DFT results

| crystal | symmetry | method | onset of direct absorption at 1 per μm [eV] | theoretical onset above band gap [eV] | onset of direct absorption at 10 per μm [eV] | direct absorption at 589 nm [per μm] | efficiency of an ideal solar cell 0.5 μm thick by direct absorption [%] |
|---|---|---|---|---|---|---|---|
| AgHI2 | Pccm, #49 | r²SCAN+rVV10 shifted to the HSE06 gap | 3.70 | 0.07 | 4.45 | 0.00 | 0.6 |
| Cs2TlCd2Cl7 | I4/mmm, #139 | r²SCAN+rVV10 shifted to the HSE06 gap | 4.52 | 0.61 | 5.94 | 0.00 | 0.0 |
| Sr3Ga2O5Cl2 | P212121 | r²SCAN shifted to the HSE06 gap | 5.31 | 0.06 | 6.11 | 0.00 | 0.0 |
| Rb3K3MgBr8 | R-3m, #166 | r²SCAN+rVV10 shifted to the HSE06 gap | 5.34 | 0.04 | 6.33 | 0.00 | 0.0 |